Simulation summary

Compound	Symmetry	expt.	Functional	Remark	Result
Li4UO5	I4/m	formation enthalpy -2639.4 kJ/mol (298.15 K, solution calorimetry)	LDA	doubtful: it includes the strain energy of another functional's geometry	E_f -2.84 eV atom⁻¹
1T-ZrSe₂	P3̄m1	-	r2SCAN+D3(BJ)	-	elastic constant C33 38.86 GPa; elastic constant C44 11.29 GPa; isotropic Poisson ratio (VRH) 0.218